Relaxed structures from a DFT study of the etch step (*N)2SiF2 + HF(g) + H2O(g) → (*N)SiF3 + *NH + H2O(g) (HF breaking the Si-N back bond, with H2O as the proton's relay; once the site has reacted with 1 HF) on amorphous Si3N4 with 4.3 NH2 and 4.3 NH per nm²

They can include metastable forms, forms that only their symmetry keeps from distorting, and reference structures, such as a clean host or a free molecule. Many lattices were held, and may come from another functional. Learned potentials proposed many of the starting structures, and made any amorphous part.

A slab (3 F, 28 H, 45 N and 31 Si atoms), relaxed in r2SCAN+rVV10 with the first 39 atoms held:
107
Lattice="10.7284 0 0 0.5929 10.8538 0 0 0 25" pbc="T T F"
H 2.188 4.547 6
H 5.754 2.33 6.18
H 10.494 4.261 6.169
H 3.997 7.335 6.398
H 6.981 8.052 6.418
H 3.483 2.948 6.589
H 6.258 10.457 6.727
H 5.228 4.859 6.786
Si 1.007 4.577 6.898
H 1.956 8.568 7.009
H 10.335 1.802 7.179
N 3.734 6.919 7.282
Si 5.192 1.868 7.478
N 3.711 2.662 7.536
N 8.811 6.255 7.483
H 2.967 10.382 7.474
N 5.474 0.144 7.553
H 8.732 0.884 7.606
H 11.187 8.916 7.608
N 0.959 6.191 7.706
Si 7.428 7.49 7.714
N 8.138 0.096 7.828
Si 4.791 5.75 7.882
Si 2.231 7.385 7.867
N 10.335 8.554 8.019
N 1.193 3.546 8.275
Si 10.277 6.88 8.401
N 3.258 10.443 8.433
Si 10.619 2.415 8.501
N 6.178 6.616 8.522
Si 6.697 0.455 8.707
N 6.376 2.136 8.839
Si 2.889 3.427 8.774
Si 9.291 9.658 8.783
Si 8.696 4.95 8.914
N 7.897 8.588 8.904
N 9.094 3.269 8.985
N 3.942 4.813 9.137
N 2.371 7.853 9.543
Si 2.263 0.788 9.637
N 0.541 1.149 9.588
Si 3.487 9.259 9.634
Si 7.47 3.045 9.831
N 9.794 5.98 9.783
N 7.273 4.746 9.868
N 3.093 2.243 9.985
N 4.988 8.628 9.98
Si 6.654 8.911 10.05
Si 6.443 6.199 10.206
N 9.663 10.444 10.315
N 7.111 10.534 10.342
Si 3.915 5.094 10.827
Si 10.501 0.285 10.898
N 3.411 10.551 10.862
Si 1.965 7.07 11.097
N 7.096 7.564 11.072
N 5.032 6.272 11.234
N 2.286 5.361 11.269
Si 10.03 5.791 11.438
N 7.698 2.557 11.474
Si 8.427 10.337 11.518
Si 3.637 2.441 11.622
N 4.605 3.794 11.624
Si 4.713 7.921 11.581
N 11.107 7.109 11.744
N 0.983 9.788 11.748
N 10.495 4.153 11.784
N 3.056 7.978 12.128
N 4.749 1.266 12.227
N 10.231 1.416 12.166
Si 4.494 10.647 12.236
Si 9.338 2.886 12.258
Si 1.416 4.273 12.379
N 8.962 8.886 12.436
H 1.485 2.031 12.529
N 2.213 2.753 12.543
H 5.071 4.009 12.503
N 8.734 6.039 12.522
Si 10.651 8.61 12.478
N 5.424 9.226 12.474
Si 6.437 1.81 12.552
Si 7.919 7.518 12.556
N 7.389 0.425 12.883
Si 2.203 9.321 12.882
H 10.186 0.938 13.061
H 8.662 5.382 13.29
H 5.736 9.031 13.425
N 3.272 10.515 13.521
H 7.883 10.722 13.722
N 6.174 2.881 13.861
N 9.07 3.261 13.932
N 0.916 8.774 13.924
N 1.32 4.895 13.991
N 7.025 7.598 14.047
H 1.145 5.886 14.1
H 6.943 3.414 14.242
H 9.92 3.65 14.342
H 6.482 6.778 14.295
H 8.737 2.508 14.524
H 5.453 2.655 14.533
H 2.067 4.605 14.61
H 1.016 8.085 14.658
H 7.581 7.871 14.849
Si 2.443 0.443 14.973
F 1.08 1.237 15.077
F 3.605 1.474 15.276
F 3.022 10.302 16.201

A slab (3 F, 28 H, 45 N and 31 Si atoms), relaxed in r2SCAN+rVV10 with the first 39 atoms held:
107
Lattice="10.7284 0 0 0.5929 10.8538 0 0 0 25" pbc="T T F"
H 2.188 4.547 6
H 5.754 2.33 6.18
H 10.494 4.261 6.169
H 3.997 7.335 6.398
H 6.981 8.052 6.418
H 3.483 2.948 6.589
H 6.258 10.457 6.727
H 5.228 4.859 6.786
Si 1.007 4.577 6.898
H 1.956 8.568 7.009
H 10.335 1.802 7.179
N 3.734 6.919 7.282
Si 5.192 1.868 7.478
N 3.711 2.662 7.536
N 8.811 6.255 7.483
H 2.967 10.382 7.474
N 5.474 0.144 7.553
H 8.732 0.884 7.606
H 11.187 8.916 7.608
N 0.959 6.191 7.706
Si 7.428 7.49 7.714
N 8.138 0.096 7.828
Si 4.791 5.75 7.882
Si 2.231 7.385 7.867
N 10.335 8.554 8.019
N 1.193 3.546 8.275
Si 10.277 6.88 8.401
N 3.258 10.443 8.433
Si 10.619 2.415 8.501
N 6.178 6.616 8.522
Si 6.697 0.455 8.707
N 6.376 2.136 8.839
Si 2.889 3.427 8.774
Si 9.291 9.658 8.783
Si 8.696 4.95 8.914
N 7.897 8.588 8.904
N 9.094 3.269 8.985
N 3.942 4.813 9.137
N 2.371 7.853 9.543
Si 2.262 0.788 9.637
N 0.541 1.149 9.589
Si 3.487 9.259 9.634
Si 7.47 3.045 9.831
N 9.794 5.98 9.782
N 7.273 4.746 9.869
N 3.094 2.243 9.984
N 4.988 8.628 9.98
Si 6.654 8.911 10.05
Si 6.443 6.199 10.206
N 9.663 10.444 10.315
N 7.112 10.534 10.343
Si 3.917 5.093 10.828
Si 10.501 0.286 10.899
N 3.411 10.551 10.863
Si 1.966 7.07 11.098
N 7.097 7.564 11.071
N 5.032 6.273 11.235
N 2.288 5.36 11.274
Si 10.031 5.792 11.437
N 7.697 2.556 11.473
Si 8.428 10.337 11.518
Si 3.64 2.441 11.62
N 4.61 3.792 11.619
Si 4.713 7.921 11.581
N 11.107 7.11 11.743
N 10.495 4.153 11.782
N 0.983 9.789 11.75
N 3.056 7.978 12.128
N 4.749 1.265 12.227
N 10.231 1.417 12.167
Si 4.494 10.647 12.236
Si 9.337 2.886 12.257
Si 1.413 4.272 12.381
N 8.962 8.885 12.437
H 1.495 2.032 12.547
N 2.219 2.757 12.545
H 5.073 4.008 12.5
N 8.739 6.041 12.524
Si 10.651 8.61 12.478
N 5.426 9.226 12.475
Si 6.437 1.809 12.552
Si 7.919 7.518 12.556
N 7.389 0.425 12.884
Si 2.203 9.321 12.882
H 10.182 0.938 13.062
H 8.655 5.376 13.285
H 5.734 9.029 13.426
N 3.273 10.514 13.521
H 7.879 10.722 13.722
N 6.172 2.879 13.862
N 9.068 3.263 13.931
N 0.917 8.772 13.925
N 1.297 4.884 13.995
N 7.022 7.591 14.045
H 1.062 5.863 14.106
H 6.939 3.415 14.245
H 9.921 3.644 14.342
H 6.475 6.77 14.281
H 8.729 2.512 14.521
H 5.449 2.654 14.53
H 2.063 4.64 14.61
H 1.024 8.078 14.652
H 7.581 7.846 14.85
Si 2.45 0.44 14.975
F 1.091 1.241 15.081
F 3.618 1.465 15.277
F 3.025 10.299 16.203

A slab (3 F, 28 H, 45 N and 31 Si atoms), relaxed in r2SCAN+rVV10 with the first 39 atoms held:
107
Lattice="10.7284 0 0 0.5929 10.8538 0 0 0 25" pbc="T T F"
H 2.188 4.547 6
H 5.754 2.33 6.18
H 10.494 4.261 6.169
H 3.997 7.335 6.398
H 6.981 8.052 6.418
H 3.483 2.948 6.589
H 6.258 10.457 6.727
H 5.228 4.859 6.786
Si 1.007 4.577 6.898
H 1.956 8.568 7.009
H 10.335 1.802 7.179
N 3.734 6.919 7.282
Si 5.192 1.868 7.478
N 3.711 2.662 7.536
N 8.811 6.255 7.483
H 2.967 10.382 7.474
N 5.474 0.144 7.553
H 8.732 0.884 7.606
H 11.187 8.916 7.608
N 0.959 6.191 7.706
Si 7.428 7.49 7.714
N 8.138 0.096 7.828
Si 4.791 5.75 7.882
Si 2.231 7.385 7.867
N 10.335 8.554 8.019
N 1.193 3.546 8.275
Si 10.277 6.88 8.401
N 3.258 10.443 8.433
Si 10.619 2.415 8.501
N 6.178 6.616 8.522
Si 6.697 0.455 8.707
N 6.376 2.136 8.839
Si 2.889 3.427 8.774
Si 9.291 9.658 8.783
Si 8.696 4.95 8.914
N 7.897 8.588 8.904
N 9.094 3.269 8.985
N 3.942 4.813 9.137
N 2.371 7.853 9.543
Si 2.248 0.786 9.648
N 0.532 1.133 9.574
Si 3.493 9.258 9.631
Si 7.467 3.046 9.834
N 9.796 5.975 9.78
N 7.279 4.748 9.874
N 3.047 2.266 10.016
N 4.994 8.623 9.974
Si 6.66 8.916 10.054
Si 6.45 6.201 10.205
N 9.665 10.43 10.315
N 7.117 10.539 10.346
Si 3.945 5.078 10.825
Si 10.498 0.278 10.901
N 3.418 10.547 10.864
Si 1.979 7.051 11.089
N 7.103 7.565 11.074
N 5.043 6.269 11.241
N 2.312 5.337 11.286
Si 10.038 5.789 11.432
N 7.699 2.545 11.473
N 4.721 3.763 11.528
Si 8.438 10.335 11.528
Si 3.682 2.453 11.613
Si 4.721 7.918 11.574
N 0.389 7.105 11.722
N 10.495 4.147 11.78
N 0.996 9.785 11.75
N 3.067 7.957 12.12
N 10.159 1.381 12.156
Si 4.489 10.642 12.244
N 4.742 1.263 12.253
Si 9.335 2.863 12.255
H 5.144 3.994 12.427
Si 1.403 4.259 12.372
N 8.977 8.88 12.441
N 8.764 6.05 12.539
Si 10.664 8.602 12.469
N 5.427 9.225 12.466
Si 6.44 1.796 12.557
N 2.306 2.806 12.593
Si 7.929 7.52 12.558
N 7.352 0.396 12.887
Si 2.21 9.29 12.87
H 10.593 1.116 13.032
H 8.62 5.348 13.257
H 5.766 9.03 13.407
N 3.278 10.467 13.537
H 2.399 2.627 13.585
H 7.945 10.746 13.761
N 6.185 2.877 13.864
N 9.075 3.252 13.931
N 0.934 8.729 13.917
N 1.239 4.845 14
N 7.019 7.592 14.039
H 0.635 5.65 14.116
H 6.965 3.401 14.239
H 9.934 3.614 14.344
H 6.458 6.776 14.26
H 8.748 2.484 14.508
H 2.095 5.01 14.518
H 5.489 2.635 14.556
H 1.059 7.976 14.582
H 7.576 7.829 14.852
Si 2.39 0.324 15.006
F 0.985 1.049 15.103
F 3.457 1.467 15.294
F 3.046 10.197 16.238

A slab (3 F, 28 H, 45 N and 31 Si atoms), relaxed in r2SCAN+rVV10 with the first 39 atoms held:
107
Lattice="10.7284 0 0 0.5929 10.8538 0 0 0 25" pbc="T T F"
H 2.188 4.547 6
H 5.754 2.33 6.18
H 10.494 4.261 6.169
H 3.997 7.335 6.398
H 6.981 8.052 6.418
H 3.483 2.948 6.589
H 6.258 10.457 6.727
H 5.228 4.859 6.786
Si 1.007 4.577 6.898
H 1.956 8.568 7.009
H 10.335 1.802 7.179
N 3.734 6.919 7.282
Si 5.192 1.868 7.478
N 3.711 2.662 7.536
N 8.811 6.255 7.483
H 2.967 10.382 7.474
N 5.474 0.144 7.553
H 8.732 0.884 7.606
H 11.187 8.916 7.608
N 0.959 6.191 7.706
Si 7.428 7.49 7.714
N 8.138 0.096 7.828
Si 4.791 5.75 7.882
Si 2.231 7.385 7.867
N 10.335 8.554 8.019
N 1.193 3.546 8.275
Si 10.277 6.88 8.401
N 3.258 10.443 8.433
Si 10.619 2.415 8.501
N 6.178 6.616 8.522
Si 6.697 0.455 8.707
N 6.376 2.136 8.839
Si 2.889 3.427 8.774
Si 9.291 9.658 8.783
Si 8.696 4.95 8.914
N 7.897 8.588 8.904
N 9.094 3.269 8.985
N 3.942 4.813 9.137
N 2.371 7.853 9.543
Si 2.263 0.788 9.637
N 0.541 1.149 9.588
Si 3.487 9.259 9.634
Si 7.47 3.045 9.831
N 9.794 5.98 9.782
N 7.273 4.746 9.869
N 3.094 2.243 9.985
N 4.988 8.628 9.98
Si 6.654 8.911 10.05
Si 6.443 6.199 10.206
N 9.664 10.444 10.315
N 7.112 10.533 10.342
Si 3.917 5.093 10.828
Si 10.502 0.286 10.899
N 3.412 10.551 10.862
Si 1.967 7.07 11.098
N 7.097 7.564 11.071
N 5.032 6.273 11.235
N 2.288 5.36 11.274
Si 10.031 5.791 11.437
N 7.698 2.556 11.473
Si 8.428 10.337 11.518
Si 3.64 2.441 11.621
N 4.611 3.792 11.619
Si 4.713 7.921 11.581
N 11.108 7.109 11.742
N 0.984 9.788 11.748
N 10.495 4.153 11.782
N 3.056 7.979 12.128
N 4.75 1.265 12.226
N 10.232 1.416 12.167
Si 4.495 10.647 12.236
Si 9.338 2.886 12.257
Si 1.414 4.272 12.381
N 8.963 8.885 12.436
N 2.22 2.758 12.547
H 5.074 4.007 12.5
N 8.738 6.042 12.525
Si 10.652 8.61 12.477
N 5.426 9.226 12.474
Si 6.437 1.809 12.552
H 1.497 2.032 12.553
Si 7.919 7.519 12.556
N 7.389 0.424 12.883
Si 2.203 9.322 12.882
H 10.182 0.936 13.061
H 8.655 5.376 13.286
H 5.741 9.032 13.423
N 3.273 10.515 13.52
H 7.881 10.721 13.721
N 6.174 2.881 13.861
N 9.07 3.261 13.931
N 0.917 8.773 13.924
N 1.298 4.888 13.994
N 7.024 7.597 14.046
H 1.064 5.867 14.101
H 6.943 3.415 14.241
H 9.923 3.642 14.342
H 6.464 6.785 14.281
H 8.731 2.51 14.522
H 5.453 2.655 14.532
H 2.066 4.647 14.608
H 1.021 8.081 14.653
H 7.586 7.844 14.852
Si 2.458 0.436 14.979
F 1.101 1.239 15.094
F 3.631 1.456 15.28
F 3.035 10.288 16.201

A slab (3 F, 28 H, 45 N and 31 Si atoms), relaxed in r2SCAN+rVV10 with the first 39 atoms held:
107
Lattice="10.7284 0 0 0.5929 10.8538 0 0 0 25" pbc="T T F"
H 2.188 4.547 6
H 5.754 2.33 6.18
H 10.494 4.261 6.169
H 3.997 7.335 6.398
H 6.981 8.052 6.418
H 3.483 2.948 6.589
H 6.258 10.457 6.727
H 5.228 4.859 6.786
Si 1.007 4.577 6.898
H 1.956 8.568 7.009
H 10.335 1.802 7.179
N 3.734 6.919 7.282
Si 5.192 1.868 7.478
N 3.711 2.662 7.536
N 8.811 6.255 7.483
H 2.967 10.382 7.474
N 5.474 0.144 7.553
H 8.732 0.884 7.606
H 11.187 8.916 7.608
N 0.959 6.191 7.706
Si 7.428 7.49 7.714
N 8.138 0.096 7.828
Si 4.791 5.75 7.882
Si 2.231 7.385 7.867
N 10.335 8.554 8.019
N 1.193 3.546 8.275
Si 10.277 6.88 8.401
N 3.258 10.443 8.433
Si 10.619 2.415 8.501
N 6.178 6.616 8.522
Si 6.697 0.455 8.707
N 6.376 2.136 8.839
Si 2.889 3.427 8.774
Si 9.291 9.658 8.783
Si 8.696 4.95 8.914
N 7.897 8.588 8.904
N 9.094 3.269 8.985
N 3.942 4.813 9.137
N 2.371 7.853 9.543
Si 2.248 0.786 9.648
N 0.532 1.131 9.572
Si 3.493 9.258 9.632
Si 7.468 3.046 9.833
N 9.796 5.975 9.78
N 7.278 4.748 9.873
N 3.045 2.267 10.018
N 4.994 8.623 9.976
Si 6.659 8.917 10.054
Si 6.45 6.201 10.205
N 9.665 10.43 10.316
N 7.117 10.539 10.346
Si 3.945 5.079 10.824
Si 10.497 0.279 10.901
N 3.418 10.548 10.864
Si 1.979 7.052 11.09
N 7.103 7.565 11.073
N 5.043 6.269 11.241
N 2.313 5.339 11.286
Si 10.037 5.79 11.432
N 7.699 2.545 11.472
N 4.719 3.763 11.528
Si 8.438 10.335 11.528
Si 3.68 2.454 11.613
Si 4.722 7.918 11.576
N 0.388 7.105 11.723
N 10.496 4.149 11.781
N 0.996 9.786 11.751
N 3.067 7.958 12.122
N 10.158 1.383 12.155
Si 4.489 10.642 12.244
N 4.741 1.264 12.253
Si 9.334 2.865 12.254
H 5.147 3.994 12.424
Si 1.404 4.263 12.373
N 8.976 8.88 12.441
N 8.76 6.047 12.536
Si 10.663 8.604 12.469
N 5.427 9.225 12.467
Si 6.44 1.796 12.557
N 2.306 2.808 12.597
Si 7.929 7.52 12.557
N 7.352 0.396 12.887
Si 2.21 9.29 12.872
H 10.629 1.142 13.019
H 8.619 5.346 13.255
H 5.759 9.031 13.411
N 3.279 10.467 13.539
H 2.413 2.641 13.591
H 7.944 10.743 13.76
N 6.187 2.877 13.864
N 9.075 3.255 13.93
N 0.932 8.731 13.918
N 1.241 4.856 13.998
N 7.024 7.59 14.042
H 0.636 5.662 14.107
H 6.968 3.4 14.237
H 9.932 3.623 14.342
H 6.482 6.767 14.278
H 8.755 2.484 14.507
H 2.096 5.027 14.514
H 5.49 2.638 14.555
H 1.056 7.977 14.583
H 7.577 7.855 14.848
Si 2.393 0.331 15.004
F 0.994 1.069 15.095
F 3.47 1.464 15.29
F 3.038 10.207 16.239

A slab (3 F, 28 H, 45 N and 31 Si atoms), relaxed in r2SCAN+rVV10 with the first 39 atoms held:
107
Lattice="10.7284 0 0 0.5929 10.8538 0 0 0 25" pbc="T T F"
H 2.188 4.547 6
H 5.754 2.33 6.18
H 10.494 4.261 6.169
H 3.997 7.335 6.398
H 6.981 8.052 6.418
H 3.483 2.948 6.589
H 6.258 10.457 6.727
H 5.228 4.859 6.786
Si 1.007 4.577 6.898
H 1.956 8.568 7.009
H 10.335 1.802 7.179
N 3.734 6.919 7.282
Si 5.192 1.868 7.478
N 3.711 2.662 7.536
N 8.811 6.255 7.483
H 2.967 10.382 7.474
N 5.474 0.144 7.553
H 8.732 0.884 7.606
H 11.187 8.916 7.608
N 0.959 6.191 7.706
Si 7.428 7.49 7.714
N 8.138 0.096 7.828
Si 4.791 5.75 7.882
Si 2.231 7.385 7.867
N 10.335 8.554 8.019
N 1.193 3.546 8.275
Si 10.277 6.88 8.401
N 3.258 10.443 8.433
Si 10.619 2.415 8.501
N 6.178 6.616 8.522
Si 6.697 0.455 8.707
N 6.376 2.136 8.839
Si 2.889 3.427 8.774
Si 9.291 9.658 8.783
Si 8.696 4.95 8.914
N 7.897 8.588 8.904
N 9.094 3.269 8.985
N 3.942 4.813 9.137
N 2.371 7.853 9.543
N 0.529 1.127 9.564
Si 3.497 9.259 9.632
Si 2.246 0.786 9.654
Si 7.475 3.043 9.831
N 9.802 5.962 9.774
N 7.279 4.745 9.875
N 4.996 8.62 9.977
N 3.004 2.29 10.062
Si 6.662 8.911 10.061
Si 6.453 6.202 10.203
N 9.668 10.433 10.314
N 7.121 10.535 10.344
Si 3.958 5.087 10.82
Si 10.508 0.267 10.896
N 3.419 10.548 10.857
Si 1.983 7.067 11.087
N 7.126 7.55 11.064
N 5.049 6.278 11.242
N 2.331 5.351 11.288
Si 10.052 5.78 11.423
N 7.724 2.536 11.465
N 4.738 3.775 11.52
Si 8.441 10.326 11.523
Si 3.7 2.471 11.639
Si 4.708 7.925 11.582
N 0.388 7.105 11.69
N 0.993 9.77 11.739
N 10.525 4.127 11.77
N 3.06 7.961 12.127
N 4.764 1.262 12.22
N 10.227 1.387 12.152
Si 9.363 2.847 12.245
Si 4.484 10.643 12.247
H 5.169 4.009 12.414
Si 1.419 4.32 12.376
N 8.976 8.87 12.434
Si 6.456 1.793 12.543
Si 10.665 8.591 12.457
N 5.45 9.228 12.453
N 8.797 6.044 12.551
Si 7.937 7.505 12.552
N 2.426 2.935 12.786
N 7.382 0.401 12.885
Si 2.199 9.314 12.888
H 10.548 1.051 13.052
H 8.599 5.314 13.227
H 5.785 9.035 13.397
N 3.245 10.523 13.47
H 7.917 10.718 13.739
N 6.213 2.894 13.835
N 9.083 3.231 13.92
N 1.153 5.009 13.946
N 0.917 8.713 13.909
N 7.017 7.569 14.028
H 11.007 5.506 14.065
H 6.99 3.45 14.165
H 6.421 6.773 14.228
H 9.946 3.514 14.379
H 1.9 5.53 14.387
H 8.681 2.476 14.468
Si 2.59 2.76 14.463
H 3.484 10.531 14.452
H 5.565 2.647 14.569
H 1.037 7.947 14.557
F 3.667 1.671 14.907
H 7.57 7.774 14.852
F 1.27 2.306 15.204
F 3.233 4.005 15.224

A slab (3 F, 30 H, 45 N, 1 O and 31 Si atoms), relaxed in r2SCAN+rVV10 with the first 39 atoms held:
110
Lattice="10.7284 0 0 0.5929 10.8538 0 0 0 25" pbc="T T F"
H 2.188 4.547 6
H 5.754 2.33 6.18
H 10.494 4.261 6.169
H 3.997 7.335 6.398
H 6.981 8.052 6.418
H 3.483 2.948 6.589
H 6.258 10.457 6.727
H 5.228 4.859 6.786
Si 1.007 4.577 6.898
H 1.956 8.568 7.009
H 10.335 1.802 7.179
N 3.734 6.919 7.282
Si 5.192 1.868 7.478
N 3.711 2.662 7.536
N 8.811 6.255 7.483
H 2.967 10.382 7.474
N 5.474 0.144 7.553
H 8.732 0.884 7.606
H 11.187 8.916 7.608
N 0.959 6.191 7.706
Si 7.428 7.49 7.714
N 8.138 0.096 7.828
Si 4.791 5.75 7.882
Si 2.231 7.385 7.867
N 10.335 8.554 8.019
N 1.193 3.546 8.275
Si 10.277 6.88 8.401
N 3.258 10.443 8.433
Si 10.619 2.415 8.501
N 6.178 6.616 8.522
Si 6.697 0.455 8.707
N 6.376 2.136 8.839
Si 2.889 3.427 8.774
Si 9.291 9.658 8.783
Si 8.696 4.95 8.914
N 7.897 8.588 8.904
N 9.094 3.269 8.985
N 3.942 4.813 9.137
N 2.371 7.853 9.543
Si 2.262 0.785 9.636
N 0.545 1.155 9.577
Si 3.499 9.253 9.63
Si 7.461 3.059 9.834
N 9.81 5.965 9.788
N 7.268 4.756 9.856
N 3.065 2.263 9.999
N 4.997 8.63 10.006
Si 6.659 8.91 10.049
Si 6.442 6.213 10.213
N 7.113 10.534 10.342
N 9.66 10.458 10.29
Si 3.942 5.081 10.831
N 3.441 10.549 10.831
Si 10.497 0.286 10.868
Si 2.003 7.053 11.134
N 7.086 7.577 11.083
N 5.025 6.279 11.236
N 2.327 5.312 11.356
Si 10.051 5.775 11.449
N 7.706 2.612 11.494
Si 8.436 10.322 11.506
Si 3.72 2.437 11.578
N 4.707 3.775 11.555
Si 4.731 7.925 11.616
N 0.993 9.79 11.695
N 10.522 4.122 11.818
N 0.414 7.081 11.762
N 10.207 1.386 12.146
N 4.801 1.254 12.178
Si 9.35 2.853 12.203
N 3.063 8.018 12.153
Si 4.518 10.652 12.207
Si 1.445 4.169 12.434
Si 10.681 8.604 12.424
N 9.003 8.876 12.372
H 5.122 3.999 12.458
N 8.736 6.027 12.496
N 5.404 9.229 12.537
Si 6.467 1.804 12.576
N 2.343 2.666 12.64
Si 7.941 7.524 12.561
N 7.366 0.383 12.853
Si 2.216 9.43 12.859
H 10.097 0.887 13.025
H 8.634 5.499 13.365
N 3.225 10.729 13.431
H 5.626 9.042 13.51
H 7.686 0.082 13.766
Si 2.273 1.484 13.894
N 6.187 2.795 13.92
N 0.919 8.837 13.901
N 9.165 3.02 14
N 1.249 4.681 14.069
N 7.105 7.557 14.061
H 6.715 3.596 14.261
H 0.651 5.478 14.252
H 8.815 2.156 14.42
H 10.115 3.161 14.363
H 8.539 3.904 14.435
H 5.398 2.575 14.513
H 7.147 6.671 14.567
H 1.072 8.088 14.567
F 0.9 1.539 14.698
H 2.067 4.721 14.664
H 7.359 8.312 14.686
H 10.527 10.095 14.757
F 7.854 4.871 14.861
F 3.346 1.908 15.002
O 9.865 10.746 15.097
H 9.686 0.257 15.885

A slab (3 F, 30 H, 45 N, 1 O and 31 Si atoms), relaxed in r2SCAN+rVV10 with the first 39 atoms held:
110
Lattice="10.7284 0 0 0.5929 10.8538 0 0 0 25" pbc="T T F"
H 2.188 4.547 6
H 5.754 2.33 6.18
H 10.494 4.261 6.169
H 3.997 7.335 6.398
H 6.981 8.052 6.418
H 3.483 2.948 6.589
H 6.258 10.457 6.727
H 5.228 4.859 6.786
Si 1.007 4.577 6.898
H 1.956 8.568 7.009
H 10.335 1.802 7.179
N 3.734 6.919 7.282
Si 5.192 1.868 7.478
N 3.711 2.662 7.536
N 8.811 6.255 7.483
H 2.967 10.382 7.474
N 5.474 0.144 7.553
H 8.732 0.884 7.606
H 11.187 8.916 7.608
N 0.959 6.191 7.706
Si 7.428 7.49 7.714
N 8.138 0.096 7.828
Si 4.791 5.75 7.882
Si 2.231 7.385 7.867
N 10.335 8.554 8.019
N 1.193 3.546 8.275
Si 10.277 6.88 8.401
N 3.258 10.443 8.433
Si 10.619 2.415 8.501
N 6.178 6.616 8.522
Si 6.697 0.455 8.707
N 6.376 2.136 8.839
Si 2.889 3.427 8.774
Si 9.291 9.658 8.783
Si 8.696 4.95 8.914
N 7.897 8.588 8.904
N 9.094 3.269 8.985
N 3.942 4.813 9.137
N 2.371 7.853 9.543
Si 2.246 0.779 9.647
N 0.534 1.16 9.589
Si 3.503 9.247 9.618
Si 7.469 3.049 9.843
N 9.81 5.971 9.786
N 7.272 4.753 9.861
N 3.064 2.252 9.997
N 4.997 8.621 9.99
Si 6.66 8.906 10.05
Si 6.442 6.203 10.21
N 7.103 10.529 10.343
N 9.65 10.457 10.295
Si 3.95 5.077 10.831
Si 10.458 0.335 10.89
N 3.422 10.523 10.85
Si 2.016 7.038 11.117
N 7.083 7.566 11.089
N 5.027 6.279 11.241
N 2.335 5.313 11.339
Si 10.075 5.754 11.436
N 7.708 2.588 11.485
N 4.716 3.775 11.542
Si 8.422 10.323 11.512
Si 3.727 2.441 11.574
Si 4.734 7.927 11.602
N 0.972 9.814 11.689
N 10.555 4.118 11.792
N 0.43 7.08 11.752
N 3.06 8.017 12.139
N 4.815 1.261 12.165
N 10.169 1.393 12.189
Si 4.539 10.667 12.215
Si 9.343 2.883 12.288
Si 10.672 8.602 12.349
N 9.007 8.848 12.347
H 5.152 3.966 12.448
Si 1.455 4.171 12.427
N 8.767 6.01 12.504
Si 7.962 7.497 12.549
N 5.393 9.23 12.521
Si 6.489 1.79 12.561
N 2.356 2.675 12.638
Si 2.268 9.481 12.751
N 7.328 0.337 12.876
H 10.061 0.886 13.079
H 8.661 5.326 13.253
H 5.779 9.06 13.445
N 3.226 10.751 13.426
H 7.886 0.169 13.716
Si 2.278 1.511 13.908
N 6.187 2.871 13.852
N 9.068 3.324 13.934
N 0.967 8.805 13.88
N 1.303 4.742 14.046
N 7.134 7.622 14.056
H 6.974 3.37 14.245
H 0.726 5.554 14.22
H 9.954 3.641 14.328
H 11.15 9.603 14.392
H 6.813 6.779 14.513
H 1.172 8.022 14.492
H 5.558 2.542 14.574
H 8.705 2.629 14.597
H 2.119 4.749 14.644
F 10.158 10.645 14.569
F 0.933 1.604 14.727
H 7.539 8.257 14.731
F 3.396 1.908 14.98
H 8.881 0.75 15.632
O 8.324 1.429 16.097
H 8.832 1.675 16.875

A slab (3 F, 30 H, 45 N, 1 O and 31 Si atoms), relaxed in r2SCAN+rVV10 with the first 39 atoms held:
110
Lattice="10.7284 0 0 0.5929 10.8538 0 0 0 25" pbc="T T F"
H 2.188 4.547 6
H 5.754 2.33 6.18
H 10.494 4.261 6.169
H 3.997 7.335 6.398
H 6.981 8.052 6.418
H 3.483 2.948 6.589
H 6.258 10.457 6.727
H 5.228 4.859 6.786
Si 1.007 4.577 6.898
H 1.956 8.568 7.009
H 10.335 1.802 7.179
N 3.734 6.919 7.282
Si 5.192 1.868 7.478
N 3.711 2.662 7.536
N 8.811 6.255 7.483
H 2.967 10.382 7.474
N 5.474 0.144 7.553
H 8.732 0.884 7.606
H 11.187 8.916 7.608
N 0.959 6.191 7.706
Si 7.428 7.49 7.714
N 8.138 0.096 7.828
Si 4.791 5.75 7.882
Si 2.231 7.385 7.867
N 10.335 8.554 8.019
N 1.193 3.546 8.275
Si 10.277 6.88 8.401
N 3.258 10.443 8.433
Si 10.619 2.415 8.501
N 6.178 6.616 8.522
Si 6.697 0.455 8.707
N 6.376 2.136 8.839
Si 2.889 3.427 8.774
Si 9.291 9.658 8.783
Si 8.696 4.95 8.914
N 7.897 8.588 8.904
N 9.094 3.269 8.985
N 3.942 4.813 9.137
N 2.371 7.853 9.543
Si 2.257 0.784 9.638
N 0.543 1.153 9.575
Si 3.503 9.256 9.625
Si 7.471 3.045 9.837
N 9.812 5.965 9.794
N 7.272 4.75 9.866
N 3.055 2.268 10.007
N 4.996 8.618 9.988
Si 6.66 8.91 10.053
Si 6.444 6.206 10.213
N 7.11 10.533 10.342
N 9.657 10.462 10.291
Si 3.944 5.093 10.823
N 3.453 10.55 10.827
Si 10.497 0.285 10.875
Si 1.983 7.088 11.123
N 7.091 7.569 11.082
N 5.027 6.286 11.245
N 2.32 5.336 11.32
N 7.707 2.55 11.469
Si 10.047 5.792 11.458
Si 8.439 10.346 11.509
Si 3.711 2.444 11.584
N 4.682 3.789 11.565
Si 4.716 7.937 11.603
N 1.005 9.771 11.665
N 0.408 7.093 11.788
N 10.528 4.145 11.874
N 10.206 1.385 12.149
N 4.787 1.267 12.196
N 3.057 8.017 12.162
Si 4.512 10.66 12.213
Si 9.334 2.85 12.308
Si 1.457 4.185 12.346
N 8.987 8.888 12.382
H 5.147 3.989 12.453
N 8.721 6.017 12.512
Si 10.67 8.634 12.462
N 5.395 9.237 12.518
Si 6.469 1.81 12.564
N 2.315 2.691 12.645
Si 7.942 7.526 12.553
N 7.398 0.413 12.886
Si 2.197 9.44 12.88
H 10.193 0.902 13.041
H 8.93 5.637 13.436
H 5.819 9.049 13.43
N 3.213 10.747 13.427
H 7.914 10.709 13.727
Si 2.233 1.488 13.887
N 6.147 2.884 13.857
H 1.934 5.954 13.864
N 0.908 8.892 13.893
N 9.01 3.082 13.967
N 1.542 5.019 13.993
N 7.092 7.664 14.054
H 6.96 3.312 14.286
H 6.535 6.853 14.305
H 8.896 2.26 14.543
H 5.421 2.625 14.513
H 9.455 3.839 14.485
H 0.535 5.18 14.511
H 2.158 4.521 14.633
F 0.863 1.576 14.68
H 7.746 7.841 14.823
H 0.858 8.394 14.769
F 3.296 1.953 14.996
F 10.099 5.404 15.067
H 9.703 6.839 15.679
O 9.466 7.771 15.911
H 9.434 7.795 16.871
